DFT results

At the r2SCAN with HSE06 band edges level, the Li interstitial in scandium selenite in P63/m (at the chemical potential limit most favorable to the defect) (remark: further charges may be stable) shows a charge-state +1 formation energy (E_F at the VB maximum) of -2.00 eV.

According to r2SCAN with HSE06 band edges, the Ru interstitial in wurtzite aluminum nitride in P63mc has a trap level E_t − E_v (2+/3+) of 0.72 eV, a trap depth E_c − E_t (2+/3+) of 4.88 eV, a trap level E_t − E_v (+/2+) of 3.52 eV, a trap depth E_c − E_t (+/2+) of 2.07 eV, a trap level E_t − E_v (2-/-) of 4.97 eV and a trap depth E_c − E_t (2-/-) of 0.63 eV.

According to r2SCAN with HSE06 band edges, an As-for-Se substitution in zinc blende beryllium selenide in F-43m (at the chemical potential limit most favorable to the defect) (remark: further charges may be stable) has a formation energy with the Fermi level at midgap of 0.49 eV.

According to r2SCAN, a random alloy of Ti5Si1.5Ga1.5 in P63/mcm has a mean nearest-neighbour Ti–Si distance of 2.67 Å, a mean nearest-neighbour Ti–Ga distance of 2.70 Å, an average NN distance d(Si–Si) of 3.10 Å, a mean nearest-neighbour Si–Ga distance of 3.07 Å and an average NN distance d(Ga–Ga) of 3.05 Å.

At the r2SCAN+rVV10 level, the (0001) surface of CaMg2Bi2 in P-3m1 (ending in half a plane of Ca over Bi) shows a surface formation energy of 0.80 J m-2.

At the HSE06 level, migration of the B interstitial in rutile titanium dioxide in P42/mnm (triply positive) shows a migration energy along [0 0 1] of 0.72 eV.

At the r2SCAN with HSE06 band edges level, interstitial H in β-Zn2P2O7 in C2/m shows a trap level E_t − E_v (-/+) of 3.93 eV and a trap depth E_c − E_t (-/+) of 2.00 eV.

According to HSE06, the H interstitial in cooperite (platinum(II) sulfide) has a trap level E_t − E_v (0/+) of 1.63 eV and a trap depth E_c − E_t (0/+) of 0.02 eV.

According to r2SCAN+U, the Mn2Na14O9(10-10) surface in P-3 (Na2O termination above Na2O and Na2O and, on the other side, Na2MnO2 termination above NaO) has a surface energy averaged over both terminations of 0.70 J m-2, an occupied surface-state energy referenced to the valence band top of 0.17 eV, a lowest empty surface level below the bottom of the conduction band of 0.25 eV and a tensile surface stress averaged over both faces and all in-plane directions of 0.4 N/m.

At the r2SCAN+U level, a random alloy of Ta2V0.25Mg0.75O6 in P42/mnm shows a mean atomic volume of 11.4 Å3/atom.

According to r2SCAN+rVV10 with HSE06 band edges, a F-for-O substitution in TlLiHPO3 in C2 (4c site (0.14, 0.19, 0.27), in equilibrium with the host's decomposition products) has a charge-state +1 formation energy (E_F at the VB maximum) of -1.83 eV, a charge-state 0 formation energy (E_F at the VB maximum) of 2.27 eV and a charge-state -1 formation energy (E_F at the VB maximum) of 5.07 eV.

At the r2SCAN with HSE06 band edges level, an O self-interstitial in Cu2SrO4 in I41/a (μ_i fixed by the host's decomposition phases) (remark: further charges may be stable) shows a formation energy with the Fermi level at midgap of 2.44 eV.